Simulation summary

[HSE06] bixbyite indium oxide, substitutional Se on the O site, charge +1, spin 1/2, about C1 symmetry, nucleus: In with 6 O at 2.12 to 2.25 Å, 3.51 Å from the atom with the most spin (remark: this charge is never the stable one; the isotropic part lacks core polarization): principal ¹¹⁵In hyperfine value (smallest in size) = -52.0 MHz, principal ¹¹⁵In hyperfine value (middle in size) = -52.6 MHz, principal ¹¹⁵In hyperfine value (largest in size) = -55.8 MHz